Simulation summary

Calculations on CuZnGa$_{2}$In$_{2}$O$_{8}$ in Pm with DFT-PBEsol yield a volume of 12 Å3/atom.
With DFT-PBEsol, we obtain for Zn3PbSe4 in Pm-3m (remark: doubtful: the cell and its end members may not have kept one structure) an alloy formation enthalpy from the Fm$\bar{3}$m parent compounds PbSe and ZnSe of 121.4 meV/atom.
Calculations on the (010) surface of Y6SbTe3S2 in C2/m (18.5 Å film) with HISS yield an electronic DOS in a window of about ±0.2 eV centered on the Fermi energy of 0.414 states/eV per atom.
Calculations on the (100) facet of SnGaAu$_{2}$La in P4/nmm (4.5 Å film) with r²SCAN+SOC yield a WF of 3.7 eV.